Calculated properties

r²SCAN+rVV10 predicts that the reaction N-H* + MoCl5 → N-MoCl4* + HCl on low-cristobalite SiO2(101) carrying 4.9 surface-bound NH2 species per nm² (lateral cell area: 1.63 nm²) (remark: this method missed its lab check on barriers; the slab has a lower form; the surface is metastable, as it has a lower form) has an activation energy Ea referenced to the adsorbed state of 0.52 eV and an energy of the transition state with respect to the separated reactants of -1.08 eV.
ωB97M-V//r²SCAN+rVV10 gives the reaction PH3 → PH2* + H* (opening one of the surface's Si-Si bonds) on Si(100)-(2×1), with one Cl on each dimer atom (1.18 nm² cell) (remark: r2SCAN+rVV10 missed its lab check on barriers) an activation energy Ea referenced to the adsorbed state of 2.03 eV and an energy of the transition state with respect to the separated reactants of 1.87 eV.